{"formula": "an antiparallel bilayer of PtS2 midway between AbC AcB and AbC BaC stacking", "case": "sites lettered from the bottom, anions in capitals", "xc": "optB86b-vdW", "remark": "not checked against measurements; sensitive to the choice of valence shells", "total energy relative to the AbC AcB stacking [meV per unit cell]": 24.70, "d_int (distance between the layers' facing atomic planes) [Å]": 2.953}
{"formula": "antiparallel bilayer of HfS2 with its upper layer shifted 1/6 of the cell's long diagonal from AbC CbA stacking", "case": "at +2% biaxial strain, sites lettered from the bottom, anions in capitals, AbC AcB is at 1/3", "xc": "r2SCAN+rVV10", "remark": "not checked against measurements", "total energy relative to the AbC AcB stacking [meV per unit cell]": 38.31, "d_int (distance between the layers' facing atomic planes) [Å]": 3.384, "electrostatic potential step Δφ across the slab (vacuum above minus below) [mV]": 4.9}